{"compound": "VFe3Al2", "space_group": "P-3m1", "system": "(01-11) surface", "method": "r²SCAN", "surface energy [J/m²]": 2.30}
{"compound": "Cu8GaIn7S8Se8(021) surface", "space_group": "C2", "method": "r²SCAN", "surface energy [J/m²]": 0.46}
{"compound": "Pb3Th5(0001) surface", "space_group": "P6_3/mcm", "method": "r²SCAN", "surface energy [J/m²]": 1.11}
{"compound": "Ag3Au3In(10-10) surface", "space_group": "P6_3/m", "method": "r²SCAN", "surface energy [J/m²]": 0.86}